Task: estimate the PBE+D3(BJ) result for tetragonal In2SbBi (space group No. 99) (at 6 GPa) (remark: doubtful).
Answer: average vF 7.478 10⁵ m/s

Q: What does r2SCAN+D3(BJ) give for monoclinic ordered W0.5Mo0.5Se0.75Te1.25 (space group No. 6) (-0.75% biaxial strain in the (001) plane)?
A: The density of electronic states g(E) within roughly 0.4 eV on either side of the Fermi level is 0.241 states/eV per atom, the E(ε) − E(0) is 1.422 meV atom⁻¹ and the average in-plane normal stress (+ tensile, − compressive) is -1.320 GPa.